Simulation summary

Crystal  System  Theory  Remark  Lower limit of log_10[R_uptake(Mo(110))/R_uptake(SiO2)] at 250 °C  Lower limit of log_10[R_uptake(Mo(110))/R_uptake(SiO2)] at 350 °C  Upper limit of log10 of the uptake rate on Mo(110) over that on SiO2 at 250 °C  Upper limit of log10 of the uptake rate on Mo(110) over that on SiO2 at 350 °C
clean Mo(110) compared with amorphous SiO2 with an OH density of 4.1 nm⁻²  initial uptake of tricarbonyl(cycloheptatriene)molybdenum after the inhibitor butanal (100 Pa; a full layer wherever it stays), precursor at 10 Pa  transition-state theory on r2SCAN+rVV10 (no better than guessing on published processes)  this method missed its lab check on sticking probabilities; first steps on ideal surfaces, not a film's selectivity; one patch of a glass that a learned potential made; the limits are for a further step that takes 1 s or no time; the slab has a lower form; this approach missed its lab check on selectivity; uptake on Mo(110) may be too low; uptake on SiO2 may be too low  -35.6  -30.3  -32.9  -26.0